Crystal & Space group & Method & Result \\
\hline
Fe₄CaNaP₄ & P4/mmm & r2SCAN+rVV10 & ρ_calc 4.75 g cm⁻³; cohesive energy 4.31 eV per atom; N(E_F) 0.32 per eV per atom \\
TiHf₂ScN₅ & Cm & PBEsol & ρ_calc 8.00 g cm⁻³ \\
WBrCl₂ & C2/c & r2SCAN+U+rVV10 & ρ_calc 5.83 g cm⁻³; signed distance to the hull of all other phases (positive above) 88 meV/atom \\
ordered K₀.₅Li₁.₅Te & P4/nmm & r2SCAN & ρ_calc 3.29 g cm⁻³; signed distance to the hull of all other phases (positive above) 6 meV/atom; cohesive energy 2.91 eV per atom \\
Al₂Rb₂H₃ & C2/m & r2SCAN & ρ_calc 2.40 g cm⁻³; signed distance to the hull of all other phases (positive above) 34 meV/atom; cohesive energy 2.42 eV per atom \\
Mn₂C₆SbBr & P3m1 & r2SCAN+rVV10 & ρ_calc 3.78 g cm⁻³; signed distance to the hull of all other phases (positive above) 164 meV/atom; cohesive energy 5.82 eV per atom; N(E_F) 0.05 per eV per atom \\
Sr(NH3)2Cl2 & C2/m & r2SCAN+rVV10 & ρ_calc 1.91 g cm⁻³; signed distance to the hull of all other phases (positive above) -7 meV/atom; cohesive energy 3.63 eV per atom \\
CoNiF₆ & R-3 & r2SCAN & ρ_calc 4.45 g cm⁻³; signed distance to the hull of all other phases (positive above) 7 meV/atom; cohesive energy 3.88 eV per atom \\
Pd₂NpSb₂ & I4/mmm & PBE & ρ_calc 10.20 g cm⁻³; signed distance to the hull of all other phases (positive above) 100 meV/atom; cohesive energy 3.96 eV per atom; N(E_F) 0.71 per eV per atom \\
CrFe₄Ra₃O₁₂ & C2 & PBE+U & ρ_calc 5.41 g cm⁻³ \\
CuNiSb₂ & P-3m1 & r2SCAN & ρ_calc 8.31 g cm⁻³; signed distance to the hull of all other phases (positive above) 14 meV/atom; cohesive energy 3.54 eV per atom; N(E_F) 0.35 per eV per atom \\
K4OCl2 & I4/mmm & r2SCAN & ρ_calc 1.97 g cm⁻³; signed distance to the hull of all other phases (positive above) 26 meV/atom; cohesive energy 3.02 eV per atom \\
Ni₄K₇S₂F₇ & Cmmm & r2SCAN & ρ_calc 3.19 g cm⁻³; signed distance to the hull of all other phases (positive above) 56 meV/atom; cohesive energy 3.93 eV per atom; N(E_F) 0.20 per eV per atom \\
LiSrLuTe3 & Cmcm & r2SCAN+rVV10 & ρ_calc 6.11 g cm⁻³; cohesive energy 4.23 eV per atom \\
Mn₂NiP₃O₉F₃ & Cmc2₁ & r2SCAN+rVV10 & ρ_calc 3.66 g cm⁻³; signed distance to the hull of all other phases (positive above) 18 meV/atom; cohesive energy 5.19 eV per atom \\
Cs2BaF4 & Pnma & r2SCAN+rVV10 & ρ_calc 4.34 g cm⁻³; cohesive energy 4.33 eV per atom \\